DFT results

Task: estimate the RPBE//r²SCAN+rVV10 result for the reaction H2O(g) → OH* + H* (dissociative adsorption) at neighbouring atoms of two dimers in one row (bare Ge and bare Ge) on clean Si(001)-(2×1) (slab model with a 2.36 nm² lateral cell) (remark: not checked against measurements; a state with two lone dangling bonds may have a lower, spin-polarized form).
Answer: energy of the product relative to the separated reactants -0.38 eV